DFT results

| Compound | System | Method | Remark | Result |
|---|---|---|---|---|
| ordinary Si–Si bond with additional O in the vicinity of the interface of SiO₂ with (001) silicon (model 3) | 1.6 Å deep in Si, measured from interface 1 | HISS | one site in one model; not checked against measurements | detachment energy of oxygen as a free atom, with the charge state staying at +1 6.93 eV; detachment energy of oxygen as a free atom, with the charge state staying at 0 7.09 eV; binding energy Eb with respect to a free O atom (EF at the Si VBM, Eb > 0 if bound) 7.09 eV; E_bind (isolated O atom reference, EF = EV + Eg/2 of Si, > 0 if bound) 7.09 eV; energy required to remove O as a free atom with EF at the bottom of the Si conduction band 7.09 eV |
| threefold-coordinated Si defect (bonded to three Si) to which O is added, near the interface of HfO₂ on (001)-oriented Si | top interface HfO₂/Si(001), no. 1, 0.6 Å on the Si side | HSE | one site in one model; the site was built around H, so may be tight; a lower structure may be missing; the passivant also bonds to other atoms; not checked against measurements | detachment energy of oxygen as a free atom, with the charge state staying at -1 6.29 eV; E_bind (isolated O atom reference, EF = EV + Eg/2 of Si, > 0 if bound) 6.00 eV; energy required to remove O as a free atom with EF at the bottom of the Si conduction band 6.29 eV |
| Ga dangling bond (backed by three N) with added O near the interface of SiO2 on the polar faces of GaN | 0.6 Å from the SiO₂/Ga-face GaN(0001) interface (interface 1), on the GaN side | HISS | one site in one model; the site was built around H, so may be tight; a lower structure may be missing; the passivant also bonds to other atoms; a nearby site is lower; a lower state of another sort isn't counted; not checked against measurements | detachment energy of oxygen as a free atom, with the charge state staying at +1 2.01 eV; binding energy (BE) relative to gas-phase atomic O (EF − E_VBM = 0 in GaN, positive means bound) 2.01 eV |
| a regular C-C bond with added O near the interface of SiO2 on the polar faces of 4H-SiC (model 4) | 1.1 Å into the 4H-SiC from interface 1, the Si face, (0001), of 4H-SiC against SiO2 | r²SCAN | one site in one model; the passivant doesn't stay bonded at the defect; the defect moves or rebonds away from this site; includes a wider rearrangement of the stack; not checked against measurements | energy released on capture of an isolated oxygen atom from vacuum (EF − EV = 0 in 4H-SiC) 5.43 eV |